Calculated properties

Within r2SCAN, ZnVO3 in Cmcm (remark: doubtful) is found to have an electron effective mass of 1.88 electron masses. Within r2SCAN, SnGeSi2O8 in No. 10 is found to have an electron effective mass of 0.33 electron masses. Fr2NaGaCl6 in Fm-3m was studied in r2SCAN, where its electron effective mass equals 0.48 electron masses. Ba4Sr2ZrO8 in No. 139 was studied in r2SCAN, where its electron effective mass equals 0.62 electron masses. Within HSE06, Sr2Ca2Mg2P2BiSb in Cm is found to have an electron effective mass of 0.32 electron masses. Within HSE06, AlNbO4 in No. 65 is found to have an electron effective mass of 0.89 electron masses. Within LDA, Cs2I2S5O in Cm is found to have an electron effective mass of 0.36 electron masses. CsRbZnTe in No. 216 was studied in r2SCAN, where its electron effective mass equals 0.38 electron masses. KPbIrH6 in P3m1 was studied in LDA, where its electron effective mass equals 0.69 electron masses. RbH2I in No. 59 was studied in PBEsol, where its electron effective mass equals 0.52 electron masses. Within HSE06, Li2Hg2TeSe in No. 12 is found to have an electron effective mass of 0.23 electron masses. Mg2PbI6 in No. 12 was studied in r2SCAN+rVV10, where its electron effective mass equals 0.53 electron masses.